{"compound": "Pt2SnTe3", "space_group": "P-3m1, No. 164", "method": "r2SCAN+rVV10", "shear modulus G [GPa]": 32, "tensile modulus [GPa]": 81}
{"compound": "Ba2CaTeO6", "space_group": "Fm-3m", "method": "the study of doping limits (r2SCAN, against HSE06's band edges)", "p-type dopability limit above the valence band edge [eV]": 0.81}
{"compound": "anti-La2O3-type Mg3Sb2", "system": "neutral magnesium-site vacancy, Mg-rich conditions", "method": "r2SCAN+rVV10", "defect formation energy [eV]": 1.48}
{"compound": "MoMnB2", "space_group": "Pmmn, No. 59", "method": "DFT (r2SCAN)", "atomic volume [Å^3/atom]": 9.4}